Computed values

Q: What does revPBE give for the neutral Cd vacancy (6-fold site) in inverse spinel Cd₂SnO₄ [No. 74] (28-atom supercell, referenced to the pure elements) (remark: doubtful: it includes the strain energy of another functional's geometry)?
A: The E_f is 4.70 eV.

Q: What does rev-vdW-DF2 give for the (001) surface of InTaS2Se2 [P21/c] (12.7 Å film) (remark: doubtful: it includes the strain energy of another functional's geometry)?
A: The surface energy γ is 0.34 J/m².

Task: estimate the PW91 result for the (11-20) surface of AlCu2InO4 [P-3m1] (7.8 Å film).
Answer: electron affinity 4.27 eV

Q: What does r²SCAN+rVV10 give for a 2D sheet of beta-InSe [No. 194] (1L)?
A: The cleavage energy is 0.24 J/m².

Q: What does r²SCAN give for a N-for-O substitution (site 3 of 3) in GeSn₃O₈ [No. 71] (1 of 16 replaced)?
A: The total magnetic moment per cell is 1 μB and the maximum site-projected spin moment is 0.621 μB.

Task: estimate the PBEsol+D3(BJ) result for NaHg [Cmcm].
Answer: electronic density of states near the Fermi level (within about 0.2 eV) 0.387 states/eV per atom

Q: What does HSEsol give for a (110)-oriented surface of NaAgO [No. 216] (t_film = 6.0 Å)?
A: The calculated Eg (direct) is 1.381 eV.

Q: What does r²SCAN+rVV10+SOC give for the neutral S vacancy (site 6 of 7) in Mo₃ReS₇Te [No. 156] (supercell of 36 atoms)?
A: The electronic density of states near the Fermi level (within about 0.4 eV) is 0.243 states/eV per atom.